HSE06 predicts that the (100) surface of Ca3Ir2B (space group C2/c) (13.4 Å film) has a density of states within about 0.2 eV of the Fermi energy of 0.371 states/eV per atom.
PBEsol+SOC predicts that the (100) surface of PdNi4 (space group C2/m) (3.6 Å film) has a density of states within about 0.2 eV of the Fermi energy of 2.046 states/eV per atom, a maximum local spin moment of 0.802 μB and a magnitude of the largest atomic orbital magnetic moment of 0.113 μB.
HISS+SOC predicts that a (010) slab of Nb-Ni compound Nb$_5$Ni (~13 Å slab cut parallel to {110} of the cubic parent structure, with Ti occupying the outermost Nb sites) has a density of states within about 0.2 eV of the Fermi energy of 0.974 states/eV per atom.
r2SCAN predicts that a (10$\bar{1}$0) slab of Ti-Rh-Cu compound Ti$_2$Rh$_3$Cu (~7 Å slab cut parallel to {211} of the cubic parent structure, with Ag occupying the outermost Cu sites) has a density of states within about 0.2 eV of the Fermi energy of 0.758 states/eV per atom.
mBEEF gives a 2D slab of titanium telluride Ti$_3$Te$_2$ (space group I4/mmm) (1 layer thick) a density of states within about 0.2 eV of the Fermi energy of 0.727 states/eV per atom.
HSE12s+SOC predicts that a (001)-oriented surface of La-Pt-Pd compound La$_2$PtPd$_2$ (space group Immm) (4.0 Å thick) has a density of states within about 0.2 eV of the Fermi energy of 0.785 states/eV per atom.
PBEsol gives a (100)-oriented surface of titanium vanadium arsenide TiVAs (space group P4/nmm) (8.9 Å thick) a density of states within about 0.2 eV of the Fermi energy of 0.878 states/eV per atom.
HSE06 gives a (10$\bar{1}$0)-oriented surface of magnesium ruthenium arsenide MgRuAs (space group P$\bar{6}$2m) (11.6 Å thick) a density of states within about 0.2 eV of the Fermi energy of 0.420 states/eV per atom.
HSE06 predicts that a TaNb$_4$CN$_4$(110) slab (space group I4mm) (8.8 Å thick) has a density of states within about 0.2 eV of the Fermi energy of 0.341 states/eV per atom.
r2SCAN+rVV10 gives a (100) slab of Ni-Al compound NiAl$_2$ (film thickness ca. 8 Å, Miller indices {100} referred to the underlying tetragonal lattice) a density of states within about 0.2 eV of the Fermi energy of 0.297 states/eV per atom.
HSE12 gives a (100)-oriented surface of Sc-Ni-Sn compound ScNiSn (space group Pnma) (6.6 Å thick) a density of states within about 0.2 eV of the Fermi energy of 0.332 states/eV per atom.
r2SCAN gives a (0001)-oriented surface of V-Pd compound VPd$_3$ (space group P6$_3$/mmc) (8.8 Å thick) a density of states within about 0.2 eV of the Fermi energy of 0.814 states/eV per atom, a spin polarisation of the electronic states near the Fermi level of 46.55 % and a maximum local spin moment of 2.097 μB.
HISS gives a (110)-oriented surface of tantalum manganese silicide TaMn$_2$Si (space group Fm$\bar{3}$m) (6.2 Å thick) a density of states within about 0.2 eV of the Fermi energy of 0.278 states/eV per atom, a spin polarisation of the electronic states near the Fermi level of -58.30 % and a maximum local spin moment of 3.604 μB.
r2SCAN+SOC gives a (001)-oriented surface of V-W-Mo compound VW$_5$Mo$_6$ (space group Immm) (19.9 Å thick) (remark: doubtful) a density of states within about 0.2 eV of the Fermi energy of 0.578 states/eV per atom.
r2SCAN gives a (100)-oriented surface of Ag-Cu compound Ag$_2$Cu$_7$ (space group C2/m) (10.4 Å thick) a density of states within about 0.2 eV of the Fermi energy of 0.285 states/eV per atom.
HSE06 predicts that the (11-20) surface of Ag3Al (space group P-6m2) (8.7 Å film) has a density of states within about 0.2 eV of the Fermi energy of 0.274 states/eV per atom.
HSE06 predicts that a (11$\bar{2}$0)-oriented surface of silver tin antimonide AgSn$_2$Sb (space group R$\bar{3}$m) (4.2 Å thick) has a density of states within about 0.2 eV of the Fermi energy of 0.366 states/eV per atom.
HSE06 predicts that the Sr-Ag-In compound Sr$_2$Ag$_2$In (space group C2/c) has a density of states within about 0.2 eV of the Fermi energy of 0.526 states/eV per atom.
HSE06 gives a 2D slab of GeSbTe$_3$ (space group R3m) (3-layer slab) a density of states within about 0.2 eV of the Fermi energy of 0.385 states/eV per atom.
r2SCAN+SOC gives a (100)-oriented surface of Mo-Al compound Mo$_3$Al$_8$ (space group C2/m) (4.5 Å thick) a density of states within about 0.2 eV of the Fermi energy of 0.552 states/eV per atom.
PBEsol gives an UPS(100) slab (space group P4/nmm) (7.4 Å thick) a density of states within about 0.2 eV of the Fermi energy of 1.832 states/eV per atom, a spin polarisation of the electronic states near the Fermi level of 89.21 % and a maximum local spin moment of 1.625 μB.
HSE06 gives a (110) slab of iron germanide Fe$_4$Ge (thickness ≈ 9 Å) a density of states within about 0.2 eV of the Fermi energy of 0.370 states/eV per atom, a spin polarisation of the electronic states near the Fermi level of -20.36 % and a maximum local spin moment of 3.146 μB.
PBEsol predicts that a (100)-oriented surface of Np-Ni-In compound Np$_2$Ni$_2$In (space group P4/mbm) (7.0 Å thick) (remark: not the ground state) has a density of states within about 0.2 eV of the Fermi energy of 3.017 states/eV per atom, a spin polarisation of the electronic states near the Fermi level of 77.84 % and a maximum local spin moment of 3.513 μB.
optPBE-vdW predicts that the (100) surface of CrB-type YGe (space group Cmcm) (6.4 Å film) has a density of states within about 0.2 eV of the Fermi energy of 1.147 states/eV per atom.
r2SCAN predicts that a (110) slab of Th-Au-In compound ThAu$_2$In (thickness ≈ 12 Å) has a density of states within about 0.2 eV of the Fermi energy of 0.539 states/eV per atom.
r2SCAN+rVV10 predicts that the (110) surface of Y2RuNi (space group Fm-3m) (4.7 Å film) has a density of states within about 0.2 eV of the Fermi energy of 0.754 states/eV per atom.
HSE06 predicts that a (010) film of CaAgGe2 (about 8 Å thick (on the ordered crystal's own axes), with Cu for the outermost Ag) has a density of states within about 0.2 eV of the Fermi energy of 0.428 states/eV per atom.
HSE06 predicts that a (001) film of AuBi (about 12 Å thick, with Cu for the outermost Au) has a density of states within about 0.2 eV of the Fermi energy of 0.321 states/eV per atom.
r2SCAN+SOC gives a (100)-oriented surface of Nb-Pt compound Nb$_4$Pt (space group Fmmm) (3.4 Å thick) (remark: doubtful) a density of states within about 0.2 eV of the Fermi energy of 1.086 states/eV per atom.
LDA predicts that a (10$\bar{1}$1)-oriented surface of Mg-Ni-In compound Mg$_3$Ni$_2$In$_2$ (space group R$\bar{3}$m) (11.5 Å thick) has a density of states within about 0.2 eV of the Fermi energy of 0.479 states/eV per atom.
r2SCAN+D3(BJ) gives a (001)-oriented surface of La-Pd-Sn compound LaPd$_4$Sn$_6$ (space group I$\bar{4}$2m) (10.0 Å thick) a density of states within about 0.2 eV of the Fermi energy of 0.384 states/eV per atom.
N12 predicts that the (100) surface of IrGa2O6 (space group Pnnm) (9.0 Å film) has a density of states within about 0.2 eV of the Fermi energy of 0.589 states/eV per atom.